1. La4N2S3 (space group C2/c), -1.5% uniaxial strain along [010]: DFT (r2SCAN) calculated E$_{g}$^dir 2.123 eV
2. LuAlCO (space group R$\bar{3}$m): SevenNet-l3i5+D3(BJ) (machine-learned potential) C44 101.9 GPa, Poisson's ratio (Voigt–Reuss–Hill average) 0.259, longitudinal wave velocity of the polycrystalline aggregate 6.496 km/s, S-wave velocity of the polycrystalline material 3.703 km/s, elastic Debye temperature θ$_{D}$ 528.0 K